DFT results

Compound, Space group, System, Functional, Remark, Calculated band gap [eV]
Al5As3PSb, "C222, No. 21", "ordered, space group C2, 40% unlike pairs", DD-RSH-CAM, doubtful: a label or description may not fit the structure that was computed, 1.69